According to HSE06+D3, Co1 Si1 Te4 [No. 10] has a volumetric mass density of 7.41 g/cc.
According to DFT (r2SCAN), Ge2 Hf1 N5 Y1 [No. 62] has a volumetric mass density of 6.40 g/cc, a signed distance to the hull of all other phases (positive above) of 59 meV atom⁻¹ and a cohesive energy E$_{c}$ of 5.64 eV/atom.
Measurements on Bi2O3 (P21/c) find a cohesive energy of 1735.6 kJ/mol (298.15 K, enthalpy of atomisation at 298 K). Measurements on Bi2O3 (α, P21/c) find a density of 9.4 g/cm³ (X-ray density). At the DFT (r2SCAN) level, Bi2O3 [R3] shows a volumetric mass density of 6.85 g/cc, a signed distance to the hull of all other phases (positive above) of 186 meV atom⁻¹ and a cohesive energy E$_{c}$ of 3.69 eV/atom.
According to DFT (r2SCAN), O4 Ti1 Tl4 [No. 82] has a volumetric mass density of 7.99 g/cc, a signed distance to the hull of all other phases (positive above) of 67 meV atom⁻¹ and a cohesive energy E$_{c}$ of 4.25 eV/atom.
At the DFT (r2SCAN) level, Cr1 Ga5 Ru6 [No. 71] shows a volumetric mass density of 10.34 g/cc, a cohesive energy E$_{c}$ of 4.92 eV/atom and a density of states at the Fermi level of 0.735 per eV per atom.
According to r2SCAN+U+rVV10, Co1 Hf1 O6 Sn1 [No. 163] has a volumetric mass density of 7.66 g/cc and a signed distance to the hull of all other phases (positive above) of 147 meV atom⁻¹.
At the r2SCAN+rVV10 level, Pt1 Te3 V2 [No. 156] shows a volumetric mass density of 7.99 g/cc, a signed distance to the hull of all other phases (positive above) of 185 meV atom⁻¹, a cohesive energy E$_{c}$ of 4.30 eV/atom and a density of states at the Fermi level of 0.41 per eV per atom.
According to DFT (r2SCAN), Ba4La2HfTi5H6O12 [P-3m1] has a volumetric mass density of 6.03 g/cc, a signed distance to the hull of all other phases (positive above) of 71 meV atom⁻¹, a cohesive energy E$_{c}$ of 5.62 eV/atom and a density of states at the Fermi level of 0.13 per eV per atom.
According to r2SCAN+rVV10, CrRuO5 [Imm2] has a volumetric mass density of 5.01 g/cc, a signed distance to the hull of all other phases (positive above) of 166 meV atom⁻¹, a cohesive energy E$_{c}$ of 4.87 eV/atom and a density of states at the Fermi level of 0.15 per eV per atom.
In the lab, O3 Sc2 (D5_3, Ia-3) shows a density of 3.89 g/cm³. In the lab, O3 Sc2 (Ia-3) shows a cohesive energy of 7.07 eV per atom (heats of formation). According to DFT (r2SCAN), O3 Sc2 [No. 167] (non-spin-polarized) has a volumetric mass density of 3.92 g/cc and a cohesive energy E$_{c}$ of 7.14 eV/atom.
According to r2SCAN+rVV10, Bi1 Sb1 Se4 [No. 142] has a volumetric mass density of 5.99 g/cc, a signed distance to the hull of all other phases (positive above) of 179 meV atom⁻¹ and a cohesive energy E$_{c}$ of 2.82 eV/atom.
According to DFT (r2SCAN), Cu1 Fe5 N4 [No. 25] has a volumetric mass density of 5.96 g/cc, a signed distance to the hull of all other phases (positive above) of 53 meV atom⁻¹, a cohesive energy E$_{c}$ of 4.71 eV/atom and a density of states at the Fermi level of 0.28 per eV per atom.
According to DFT (r2SCAN), CuIn2GaO5 [P-6m2] has a volumetric mass density of 6.55 g/cc and a cohesive energy E$_{c}$ of 4.54 eV/atom.
At the r2SCAN+rVV10 level, B1 C2 Sr1 [No. 14] shows a volumetric mass density of 3.74 g/cc, a signed distance to the hull of all other phases (positive above) of 30 meV atom⁻¹ and a cohesive energy E$_{c}$ of 6.19 eV/atom.
At the DFT (r2SCAN) level, Cr2 Ge1 Zn1 [No. 63] shows a volumetric mass density of 6.88 g/cc, a cohesive energy E$_{c}$ of 3.11 eV/atom and a density of states at the Fermi level of 0.206 per eV per atom.
According to r2SCAN+rVV10, Cu1 Mn1 P2 Zn1 [No. 8] has a volumetric mass density of 5.26 g/cc, a signed distance to the hull of all other phases (positive above) of 85 meV atom⁻¹, a cohesive energy E$_{c}$ of 3.55 eV/atom and a density of states at the Fermi level of 0.19 per eV per atom.
At the DFT (r2SCAN) level, Li1 Mn1 Os3 [No. 12] shows a volumetric mass density of 14.45 g/cc, a signed distance to the hull of all other phases (positive above) of 61 meV atom⁻¹, a cohesive energy E$_{c}$ of 5.82 eV/atom and a density of states at the Fermi level of 0.51 per eV per atom.
According to DFT (r2SCAN), Al6 O10 [No. 12] has a volumetric mass density of 3.73 g/cc, a signed distance to the hull of all other phases (positive above) of 240 meV atom⁻¹ and a cohesive energy E$_{c}$ of 5.99 eV/atom.
When Al2 Mg1 O4 (Fd-3m) is measured, the cohesive energy is 6.101 eV per atom. When Al2 Mg1 O4 (spinel, Fd-3m) is measured, the density is 3.55 g/cm³. At the DFT (r2SCAN) level, Al2 Mg1 O4 [No. 4] shows a volumetric mass density of 2.73 g/cc and a cohesive energy E$_{c}$ of 5.93 eV/atom.
At the DFT (r2SCAN) level, Co1 F6 Zn1 [No. 225] shows a volumetric mass density of 3.49 g/cc and a cohesive energy E$_{c}$ of 3.52 eV/atom.
At the r2SCAN+rVV10 level, Cu1 S3 Se1 [No. 156] shows a volumetric mass density of 4.01 g/cc, a signed distance to the hull of all other phases (positive above) of 127 meV atom⁻¹, a cohesive energy E$_{c}$ of 3.21 eV/atom and a density of states at the Fermi level of 0.47 per eV per atom.
At the r2SCAN+U level, La8 O24 Re1 Ti5 [No. 148] shows a volumetric mass density of 6.74 g/cc and a signed distance to the hull of all other phases (positive above) of 33 meV atom⁻¹.
According to r2SCAN+rVV10, AgNbSiS4 [Pnma] has a volumetric mass density of 4.38 g/cc, a signed distance to the hull of all other phases (positive above) of 117 meV atom⁻¹ and a cohesive energy E$_{c}$ of 4.61 eV/atom.
According to r2SCAN+U, Mg2 O3 V1 [No. 164] has a volumetric mass density of 4.28 g/cc and a signed distance to the hull of all other phases (positive above) of -1 meV atom⁻¹.